Calculated properties

formula & space group & case & functional & remark & result \\
\hline
*CH3C(O)2CHC(CH)O → *CH3C(O)2CHC(C)O + *H over Ir(100) & - & - & rev-vdW-DF2 & this method missed its lab check & activation energy from the adsorbed reactant 0.88 eV \\
alpha-gallium nitride & - & F–As defect pair (F_{N}–As_{N}), net magnetization 0 μB (q = +2), 1 μB (q = +1), metastable geometry for q = +2 & r2SCAN & one charge is never the lowest (negative U); from an extrapolated curve; such values missed their lab check & reorganization energy in charge state +1, from the optimized geometry of charge state +2 1.16 eV; Huang–Rhys factor in charge state +1, starting from the geometry of charge state +2 42 \\
gaseous AlHMeCl & - & name: chlorohydrido(methyl)aluminium & binary-encounter-Bethe (BEB) theory on G0W0 levels//ωB97X-D3(BJ) & not checked against measurements & total ionisation cross section σ_ion for 12 eV electrons 0.138 Å²; total ionisation cross section σ_ion for 15 eV electrons 1.41 Å²; total ionisation cross section σ_ion for 20 eV electrons 4.10 Å²; total ionisation cross section σ_ion for 30 eV electrons 7.48 Å²; total ionisation cross section σ_ion for 50 eV electrons 9.83 Å²; total ionisation cross section σ_ion for 70 eV electrons 10.1 Å² \\
monoclinic HfO2(001) after fluorination, with 7.6 F atoms/nm² in bridge sites & - & C atom (bonded to H, N and C; one of 2 alike) of intact adsorbed pyridine, surface coverage 0.95 nm⁻² & r2SCAN ΔSCF on r2SCAN+rVV10 geometries & not checked against measurements; one of several forms of this termination; the surface is metastable, as it has a lower form & C 1s CLS vs. C bound to H, N and another C in gas-phase C5H5N 0.39 eV; initial-state part of the C 1s shift (relative to C bonded to H, N and C in gaseous pyridine) 1.56 eV; final-state (screening) part of the C 1s shift (relative to C bonded to H, N and C in gaseous pyridine) -1.17 eV \\
dimer-reconstructed Si0.5Ge0.5(100) bearing OH on Si and H on Ge in all dimers, in an alternating left-right pattern along the row & - & N atom (in C11H24N3Zr; bonded to 2 C and Zr; one of 2 alike) of reacted ZrCp(NMe2)3 (turned into C11H24N3Zr (with H from the slab, on O)), surface coverage 0.82 nm⁻² & HSE06 ΔSCF on r2SCAN+rVV10 geometries & not checked against measurements; one random arrangement of the alloy; other products may be lower & nitrogen 1s core-level binding-energy shift relative to gas-phase CpZr(NMe2)3 N bonded to 2 C and Zr, averaged over 3 atoms -1.07 eV \\
vacuum-separated ZrO2 (-111) slab containing 6 cation layers and constructed from the monoclinic structure (space group P21/c) & - & clean surface, co-doped with 1 La for Zr and 1 F for O per 44 Å² cell, placed in the outermost cation layer & PBEsol on r2SCAN+rVV10 geometries & the same calculation in r2SCAN+rVV10 missed its lab check & segregation energy E_seg relative to the centre of the film (negative if favourable) -2.227 eV per La \\
gaseous HfI3 & - & - & PBE0-D3(BJ) & - & dipole moment μ 0.00 D \\
hafnium disilicide & Cmcm & freestanding (001) thin film (t = 0.73 nm), 4-layer slab at 300 K, current in the [1-10] direction & r2SCAN & not checked against measurements & width-normalized ballistic conductance at ΔEF = -0.2 eV 4.79 G₀/nm; width-normalized ballistic conductance at ΔEF = -0.1 eV 5.05 G₀/nm; width-normalized ballistic conductance at ΔEF = +0.1 eV 4.30 G₀/nm; width-normalized ballistic conductance at ΔEF = +0.2 eV 3.97 G₀/nm \\
amorphous In-Zn-O with In:Zn = 1:3 & - & O atom (neighbours Zn at 1.95 Å (which has 4 O), Zn at 2.03 Å (5 O), Zn at 2.11 Å (4 O), In at 2.19 Å (5 O); 1.75 Å from the defect) at an O vacancy (charge +2; the missing O was bonded to 1 In and 2 Zn; nearest metals Zn at 2.2 Å, In at 2.2 Å, Zn at 2.2 Å, Zn at 2.5 Å and Zn at 2.8 Å), broadening of 1 eV, energy axis shifted so the ZnO peak matches experiment & LAK with a full core hole on r2SCAN geometries & such values missed their lab check; a learned potential made the glass & O K-edge onset energy (σ = 0.25 Mb) 531.52 eV; E_centroid (O K-edge XAS, 528–548 eV) 538.34 eV; oxygen K-edge absorption peak energy (1st of 4 peaks) 533.2 eV; O K-edge NEXAFS peak energy (2nd peak out of 4) 535.9 eV; oxygen K-edge NEXAFS peak position (3rd peak out of 4) 537.2 eV; O K-edge XAS peak position (4th of 4 peaks) 539.4 eV \\
the aqueous cleavage of the Ge-O bond of Ge(OH)-OGeOH (a cluster model of GeO) by HF & - & 3 further explicit waters, etchant at 1 mol/L, associative path & ωB97M-V/SMD//B3LYP-D4 & this method missed its lab check & ΔG of the reactant complex vs. separated reactants (25 °C) 24.5 kJ mol⁻¹; Gibbs energy change from the separated reactants to the first intermediate (adduct) at 25 °C -31.1 kJ mol⁻¹; free energy at 25 °C of the second activated complex (2 hydrogen transfers) relative to the sum of the individual reactant free energies -7.5 kJ mol⁻¹; ΔG(separated reactants → adduct Int2) at 25 °C -19.2 kJ mol⁻¹; Gibbs free energy change at 25 °C from the isolated reactants to the third transition state (transfer of hydrogen) -18.4 kJ mol⁻¹; Gibbs free energy of the third intermediate (adduct) relative to the separated reactants at 25 °C -24.0 kJ mol⁻¹ \\
amorphous Ga-Zn-O with Ga:Zn = 1:5 & - & O atom (bonded to 4 Zn; 3.20 Å from the defect) at an O vacancy holding one H (charge +1; as H on metal; the missing O was bonded to 4 Zn; nearest metals Zn at 1.8 Å, Zn at 1.9 Å, Zn at 2.6 Å, Zn at 2.7 Å and Zn at 3.1 Å) & LAK on r2SCAN geometries & such values missed their lab check; a learned potential made the glass & oxygen-17 quadrupolar coupling C_Q 2.46 MHz \\
restructured amorphous SiO2 surface bearing free OH groups following uptake of 5.5 HCl per nm² & - & removal of one surface atom as H2O(g), cell area 1.45 nm² & r2SCAN+rVV10 & not checked against measurements; a rebuilt layer, which a real surface needn't reach; an upper bound; one patch of a glass that a learned potential made & E_removal (easiest site found, any ligands from the surface) 1.01 eV \\
clean GaAs (110) facet & - & neutral Ge atom on Ga's site, surface supercell of 1.35 nm² & r2SCAN+rVV10 & - & Bader charge of the Ge atom in the top atomic layer 0.37 e; second-layer Ge Bader charge 0.49 e; q_Bader(Ge), third atomic layer 0.49 e; q_Bader(Ge), fourth atomic layer 0.51 e; Ge Bader charge, sixth atomic layer 0.47 e \\
diamond cubic silicon & - & Se–In defect pair (Se_{Si}–In_{Si}), charge 0, spin 1/2, about C3v symmetry, nucleus: Si with 4 Si at 2.35 to 2.36 Å, 5.82 Å from the atom with the most spin, mean of 3 alike & DD-PBE0 on HSE06 geometries & probably depends on the cell's size & site spin magnetisation (Voronoi-cell integration) 0.004 electrons \\
an N vacancy near the interface of HfO2 on GaN(0001) & - & 1.5 Å into the GaN from interface 1, the Ga face, (0001), of GaN against HfO2, at a site bonded to 4 Ga, Fermi level at the VBM of GaN, against N2 molecules & HISS & one site in one model; not converged with the cell's size; not checked against measurements & formation energy (q = -2) 11.92 eV; formation energy (q = -3) 16.30 eV \\
surface reaction HCl(ads) → Cl(ads) + H(ads) on Al-terminated Ni2Al3(10-11) & - & - & RPBE//rev-vdW-DF2 & not checked against measurements & reaction energy with each species adsorbed separately -2.14 eV \\
GaP (F-43m) with 6.25% of the P atoms replaced by Ge (1.5×10²¹ cm⁻³) & - & neutral dopants in a periodic supercell, undoped r2SCAN lattice parameters, without SOC & r2SCAN & the same calculation in HSE06 missed its lab check & calculated shift in band-gap energy when the undoped host is given as many holes, balanced by a uniform negative background charge 0.047 eV; m*h,opt of the undoped host at matched carrier density with jellium compensation 0.488 mₑ; unscreened plasma frequency ħω_p (undoped host, same hole density, compensating jellium) 2.09 eV \\
amorphous ZrO2 & - & reaction Zr-O + H2S → Zr-SH + H-O of one molecule with one Zr-O bond, at one 2.01 Å bond picked for a low transition state, with the attacked Zr bonded to 6 O, and the leaving O to 3 Zr at angles of 99° and 151° to the bond & r2SCAN on r2SCAN+rVV10 geometries & barely checked against measurements; a learned potential made the glass; other bonds change too; probably about 0.2 eV too low, to judge by coupled cluster on molecules; the search is unsure in glasses with a metal; the highest of 2 saddles; includes the molecule's move from another atom, where it may react more easily; next to no barrier is left with zero-point energy; the attacked bond doesn't fully break; a higher saddle may lie on the way & E_act with respect to the molecule's most favorable state next to the bond 0.03 eV \\
Mo/o-HfO2/Mo stack in short circuit ((001)-oriented Pca2_1 film, (110)-oriented metal) & - & 8 cation planes thick, bcc Mo strained to fit the film, abrupt single-domain model, polarization counted from cubic fluorite, with 1 O added for each outermost cation at its top interface, polarized toward the top interface, planes counted from the interface that the polarization points away from & r2SCAN+rVV10 & not checked against measurements & DOS at the Fermi level in cation layer 7 0.0030 per eV per cation; DOS at the Fermi level in cation layer 8 0.047 per eV per cation \\
interstitial O in loosely packed, low-density amorphous InGaZnO4 (5.53 g/cm³) & - & site hosting a peroxide anion at net defect charge 0, cation–O distances 1.87 Å (Ga) and 1.95 Å (Zn) for one atom, 1.96 and 2.19 Å (both Zn) for the other & HSE06 & a learned potential made the glass; not checked against measurements, and a related check on crystals missed; a single hole may be bound too weakly; one site in one model; includes a lasting rearrangement of the glass & correlation energy U including structural relaxation -0.09 eV \\
MgZnSe2 & P-4m2 & Mg-site Ru, ordered alloy & r2SCAN+rVV10 with HSE06 band edges & such peaks were too low in GaN & vertical emission energy for radiative electron capture by the +2 state 1.85 eV \\
rutile TiO2 with 4 interstitial H and 1 Ti vacancy in 16 formula units & - & most stable of the configurations tested, unstressed, P1 space group & r2SCAN+rVV10 & not checked against measurements; the rutile cell can't hold a distortion that may lower it & shortest nearest-neighbour bond length at H sites 0.974 angstrom; effective number of nearest neighbors around H 1 \\
SiI2N(C(CH3)(NCH(CH3)2))(CH(CH3)2) adsorbed on the mixed Co/Si termination of CoSi2(110) & - & - & optB88-vdW//rev-vdW-DF2 & the same calculation in rev-vdW-DF2 missed its lab check & formation energy, gas references CH4, NH3, SiH4, HI and H2 2.47 eV \\
a-ZrO2/a-Al2O3 stack & - & O atom (bonded to 3 Al at 1.77 to 1.83 Å; 1.9 Å from the defect's centre; 3.2 Å into the amorphous Al2O3 from the interface) at an O vacancy (charge +2; 4.2 Å into the amorphous Al2O3 from the interface) in a stack & HSE06 ΔSCF & atoms' shifts narrowly missed their lab check; one small model of the interface; includes a wider rearrangement of the stack; includes this model's interface dipole & O 1s binding energy shift relative to the average inside the defect-free amorphous ZrO2 1.42 eV \\
zinc-blende indium phosphide & F-43m & N–Cd defect pair (N_{P}–Cd_{In}), charge -1, atom: N with 3 In at 2.20 to 2.21 Å and 1 Cd at 2.30 Å, part of the defect & r2SCAN ΔSCF & such values missed their lab check; one k-point can split like atoms by about 0.3 eV & N 1s BE shift referenced to the nitrogen-on-phosphorus defect with charge 0 -0.55 eV; initial-state component of the N 1s XPS chemical shift, referenced to nitrogen substituting for phosphorus in the 0 charge state -0.58 eV; final-state contribution to the N 1s core-level shift relative to N on the P site in charge state 0 0.03 eV \\
amorphous In-Ga-Zn oxide (In:Ga:Zn = 2:3:1) & - & O atom (neighbours Ga at 1.91 Å (which has 4 O), Ga at 2.12 Å (4 O), In at 2.15 Å (5 O), In at 2.57 Å (6 O); 2.4 Å from the defect) at an O vacancy (charge 0; the missing O was bonded to 2 In and 2 Ga; nearest metals In at 1.9 Å, Ga at 1.9 Å, Ga at 2.4 Å, In at 2.4 Å and In at 3.6 Å) & LAK ΔSCF on r2SCAN geometries & not checked against measurements; a learned potential made the glass & core-electron binding energy shift ΔCEBE of O 1s from the O mean in the defect-free film 0.22 eV \\
Sr-Si co-doped wurtzite AlN with 12.5% Sr and 12.5% Si on the cation sites & - & zero stress, single Al36Sr6Si6N48 SQS, lowest-energy unconstrained switching path found, 48 f.u. reversed & HSE06 on r2SCAN+rVV10 geometries & not checked against measurements & ferroelectric switching barrier 56.0 meV per formula unit \\
corundum (alumina) & - & H–Zr defect pair (H_{i}–Zr_{Al}), charge -1, spin 1/2, about C1 symmetry, nucleus: Zr with 1 H at 1.77 Å and 6 O at 2.07 to 2.22 Å, part of the defect and with the most spin & HSE06 & - & site spin magnetisation (Voronoi-cell integration) 0.652 electrons; PAW-sphere s spin population of the atom 0.054 electrons; spin-up minus spin-down p occupation in the atom's PAW sphere -0.001 electrons; integrated d spin density inside the atomic PAW sphere 0.536 electrons; f-projected spin magnetization within the atom's PAW sphere 0.001 electrons \\
platinum dialuminide & Fm-3m & freestanding (100) thin film (t = 3.15 nm), 21 atomic layers thick, Al-terminated top and bottom, current in the [001] direction at 300 K & PBEsol + non-self-consistent spin-orbit coupling on rescaled r2SCAN geometries & not checked against measurements & width-normalized ballistic conductance at ΔEF = -0.2 eV 30.6 G₀/nm; width-normalized ballistic conductance at ΔEF = -0.1 eV 28.8 G₀/nm; width-normalized ballistic conductance at ΔEF = +0.1 eV 27.6 G₀/nm; width-normalized ballistic conductance at ΔEF = +0.2 eV 28.6 G₀/nm \\
β-Si3N4(0001) (NH2: 6.0 nm⁻², NH: 6.0 nm⁻²) & - & etch step (*N)2(*NH)SiH + HF(g) + H2O(g) → (*N)2(*NH)SiF + H2(g) + H2O(g) (HF replacing H, with H2O as the proton's relay), in-plane cell area of 1.50 nm² & transition-state theory on HSE06-D3(BJ)//r2SCAN+rVV10 with a ωB97M-V cluster correction & r2SCAN+rVV10 missed its lab check on barriers; a higher saddle may lie on the way & base-10 logarithm of the first-order rate constant in s⁻¹ for reaction of the adsorbed reactant at 25 °C -25.1; base-10 logarithm of the first-order rate constant in s⁻¹ for reaction of the adsorbed reactant at 250 °C -8.8; base-10 logarithm of the first-order rate constant in s⁻¹ for reaction of the adsorbed reactant at 600 °C -0.2 \\
Ru & P63/mmc & ordered alloy with Rh on 1 of 16 Ru sites, neutral Ru15Rh cell of symmetry P-6m2, in tension along [0001], other stresses relaxed & PBEsol & - & true tensile stress at 1% strain 5.86 GPa; true tensile stress at 2.5% strain 14.1 GPa; true tensile stress at 5% strain 26.5 GPa; true tensile stress at 7.5% strain 36.8 GPa; true tensile stress at 8.8% strain 40.8 GPa; true tensile stress at 10% strain 43.1 GPa \\
rhombohedral lanthanum aluminate & - & diffusion of interstitial Cr, path: the lowest for long-range travel, charge +2 & PBEsol & not checked against measurements & activation barrier for hopping 1.79 eV \\